r²SCAN run on BaAu2Bi2 in P21/m, (110) surface finished: specific surface energy = 0.48 J/m²
r2SCAN+rVV10 run on monoclinic BaBiPt₂Sn (013) surface in P2₁/m, monoclinic finished: specific surface energy = 0.90 J/m²
r2SCAN+rVV10 run on monoclinic AsSe₂ (112̄) surface in C2/m, monoclinic finished: specific surface energy = 0.33 J/m²
r2SCAN+rVV10 run on pyrite-type MgTe₂ (210) surface in Pa3̄, cubic finished: specific surface energy = 0.54 J/m²
r²SCAN run on Ra4SrHf5O15 in R-3m, (11-20) surface finished: specific surface energy = 1.53 J/m²
GGA-PBEsol run on HfPtGe in Pnma, (013) surface finished: specific surface energy = 1.94 J/m²
r²SCAN run on monoclinic MgO₆Sr₂Te (311̄) surface in C2/m, monoclinic finished: specific surface energy = 1.36 J/m²
r²SCAN run on triclinic Bi₆FeNb₃O₁₈ (101̄) surface in P1, triclinic finished: specific surface energy = 0.80 J/m²
r2SCAN+rVV10 run on trigonal GeTe₂ (022̄1) surface in P3̄m1, trigonal finished: specific surface energy = 0.30 J/m²
r2SCAN+rVV10 run on pyrite-type CdSe₂ (100) surface in Pa3̄, cubic finished: specific surface energy = 0.41 J/m²
r²SCAN run on cubic Au₂CdZr (111) surface in Fm3̄m, cubic finished: specific surface energy = 1.25 J/m²
r²SCAN run on pabstite (BaO₉Si₃Sn), (101̄0) facet (remark: may be polar) finished: specific surface energy = 1.52 J/m²
r²SCAN run on orthorhombic Hf₃Re (013) surface in Immm, orthorhombic finished: specific surface energy = 2.16 J/m²
r2SCAN+rVV10 run on La3RhBi in Pnma, (101) surface finished: specific surface energy = 0.85 J/m²
r²SCAN run on monoclinic BaLiLuS₃ (201̄) surface in C2/m, monoclinic finished: specific surface energy = 0.63 J/m²
r2SCAN+rVV10 run on monoclinic AgHg₂InS₄ (010) surface in Cm, monoclinic (remark: perhaps lowered by a distortion) finished: specific surface energy = 0.38 J/m²
r²SCAN run on orthorhombic AlAu₃Cu₄ (011) surface in Immm, orthorhombic finished: specific surface energy = 1.32 J/m²
r2SCAN+rVV10 run on chalcopyrite InLiSe₂ (211) surface in I4̄2d, tetragonal finished: specific surface energy = 0.68 J/m²
r²SCAN run on rhombohedral Fe₂Mn₃ (101̄1) surface in R3̄m, rhombohedral finished: specific surface energy = 1.74 J/m²
r²SCAN run on orthorhombic As₄Au₂Ba (001) surface in Fddd, orthorhombic finished: specific surface energy = 0.38 J/m²
r²SCAN run on Sr2Rh3Sn in R-3m, (10-11) surface finished: specific surface energy = 1.03 J/m²
r²SCAN run on monoclinic InNb₃O₉ (102̄) surface in P2₁, monoclinic finished: specific surface energy = 0.80 J/m²
r²SCAN run on cubic Be₂PtRh (210) surface in Fm3̄m, cubic finished: specific surface energy = 2.62 J/m²
r2SCAN+rVV10 run on orthorhombic Ge₂Th (131) surface in Cmmm, orthorhombic finished: specific surface energy = 1.30 J/m²